First-principles data

compound  space group  case  method  remark  result
monolayer boron phosphide on a polar monolayer of CuInP2Se6  -  2×2 on 1×1 cells, the polar layer strained to fit, the polar layer's dipole towards boron phosphide, which lies on its side with the Cu  HSE06-D3(BJ) on r²SCAN+rVV10 geometries  not checked against measurements  electrostatic potential step ΔV (upper minus lower vacuum) 0.474 V
clean Ge(100)-p(2×2) surface with asymmetric dimers  -  N atom (bonded to 2 C and Si) of intact adsorbed SiH3(NiPr2), coverage 0.78 per nm²  PBEsol ΔSCF on r²SCAN+rVV10 geometries  its lab check passed, but had no case like this  N 1s binding energy (referenced to the vacuum level of the adsorbate-free surface, calibrated to one measured line) 403.51 eV
α-PbO2-type TiO2 with 2 In for Ti and 1 W for Ti in 16 formula units  -  lowest arrangement found, stress-free  DFT (PBEsol)  the same calculation in r2SCAN+rVV10 missed its lab check; the rutile cell can't hold a distortion that may lower it; these methods wrongly put other TiO2 phases below rutile; the α-PbO2-type cell's phonons weren't tested  energy with the rutile phase taken as zero -38.6 meV per formula unit
elementary step Al(CH3O)(CH3)* → Al(CH3O)* + CH3* on the Al-terminated D0₂₃-ZrAl3(110) slab  -  -  r²SCAN+rVV10//rev-vdW-DF2  the same calculation in rev-vdW-DF2 missed its lab check  forward activation barrier from the adsorbed reactant 0.94 eV
zinc-blende GaAs  -  sulfur–nitrogen defect pair (S_{As}–N_{As}), charge 0, spin 1/2, about Cs symmetry, nucleus: As with 4 Ga at 2.44 to 2.55 Å, 2.55 Å from the atom with the most spin, mean of 2 alike  DD-PBE0 on HSE06 geometries  this charge is never the stable one; probably depends on the cell's size; the isotropic part lacks core polarization  ⁷⁵As isotropic hyperfine coupling constant a_iso 143 MHz; ⁷⁵As anisotropic hyperfine constant b (A∥ = a + 2b) 12.6 MHz
single C atom inserted into amorphous Ti35Al15N50  -  in one cell, at the highest saddle of the easiest endless path, with nearby atoms N 1.41, N 1.41, Ti 2.08, Ti 2.24, Ti 2.51 Å away, without zero-point energy  PBEsol on rescaled r²SCAN geometries  not checked against measurements; the glass itself settled at a saddle, which makes this unsure; a most stable site has a host atom moved to another place, and a lower one may have been missed; for H in metallic glasses such barriers are mostly above the measured ones; a learned potential made the glass  E_a,diff 2.64 eV
protolytic ligand substitution of RhCl(PF3)2(g) with CH3CH(CH3)OH(g) that produces Rh(CH3CH(CH3)O)(PF3)2(g) and releases HCl(g)  -  -  PBE0-D3(BJ)//ωB97X-D3(BJ)  the same calculation in ωB97M-V missed its lab check on transition metals' reaction enthalpies  enthalpy change from reactants to products at 298 K 77.9 kJ/mol
non-crystalline In-Ga oxide of metal composition In:Ga = 1:1  -  In atom (bonded to 5 O and 1 H; to 5 O without the defect; 2.14 Å from the defect) at interstitial H (charge -1; as H on metal; nearest metals Ga at 1.8 Å, In at 2.1 Å, In at 2.3 Å, In at 3.0 Å and Ga at 3.3 Å)  HSE06 on r²SCAN geometries  such values missed their lab check, which had only other elements; a learned potential made the glass; usually not the lowest form at this charge  QCC C_Q for In-115 -171 MHz
monoclinic HfO2  P21/c  Lu on Hf's site next to W on Hf's site, charge -1, spin 1, about C1 symmetry, nucleus: W with 7 O at 1.99 to 2.19 Å, part of the defect and with the most spin  r²SCAN on HSE06 geometries  -  Voronoi spin population of the atom 1.462 electrons
zinc-blende InP  -  antimony-for-indium substitution (Sb_{In}), net spin 0 μB at charge +2 and 1 μB at charge +1  r²SCAN + one-dimensional multiphonon theory with HSE06 coupling  from an extrapolated curve; such values missed their lab check badly, and real capture can be far faster  electron-capture cross section of the +2 charge state at 300 K, direct multiphonon process 2.4e-13 cm²
AlF3  -  Al knock-on, α-AlF3 structure, bonded to 6 F, 176-atom cell at 0 K, kicked along [1 -0.81 -0.19 0.09], 38° from pointing at a bonded neighbour, on a line that passes 1.0 Å from the F atom 3.4 Å ahead  r²SCAN molecular dynamics  -  maximum kinetic energy of any atom other than the PKA at a recoil energy of 11.9 eV 2.7 eV; maximum kinetic energy of any atom other than the PKA at a recoil energy of 14.3 eV 3.3 eV; maximum kinetic energy of any atom other than the PKA at a recoil energy of 17.2 eV 3.8 eV; maximum kinetic energy of any atom other than the PKA at a recoil energy of 20.6 eV 4.4 eV; maximum kinetic energy of any atom other than the PKA at a recoil energy of 24.8 eV 5.1 eV; maximum kinetic energy of any atom other than the PKA at a recoil energy of 29.7 eV 5.6 eV
IrSi  Pnma  MnP-type structure, axes b < a < c, in shear on (001) along [010], other stresses relaxed  DFT (r2SCAN)  -  length of the most stretched Ir–Si bond at 13% shear strain 2.676 Å; length of the most stretched Ir–Si bond at 14% shear strain 2.716 Å; length of the most stretched Ir–Si bond at 17.5% shear strain 2.796 Å